Q: What does r2SCAN meta-GGA give for a Ga dangling bond (backed by three N) with added OH near the interface of Si3N4 on the polar faces of GaN (0.6 Å into the GaN from interface 1, the Ga face, (0001), of GaN against Si3N4) (remark: one site in one model; the site was built around H, so may be tight; a lower structure may be missing; its depth differs with its charge; not checked against measurements)?
A: The binding energy (positive if bound) relative to a free OH radical, charge 0 before and after is 4.47 eV, the OH dissociation energy to the free OH radical, Fermi level at the valence-band edge of GaN is 2.59 eV, the energy to remove the bound OH as a free radical, with E_F at mid-gap of GaN is 3.77 eV and the binding energy (positive if bound) relative to a free OH radical, Fermi level at the CBM of GaN is 4.47 eV.

Q: What does DD-PBE0 on HSE06 geometries give for Fe on Ga's site next to S on N's site in wurtzite GaN [P63mc] (charge 0, spin 2, about Cs symmetry, nucleus: Ga with 4 N at 1.95 to 1.96 Å, 4.76 Å from the atom with the most spin) (remark: the isotropic part lacks core polarization)?
A: The ⁶⁹Ga isotropic hyperfine coupling is 10.4 MHz and the b(⁶⁹Ga) (axial hf term, A∥ = a + 2b) is 0.86 MHz.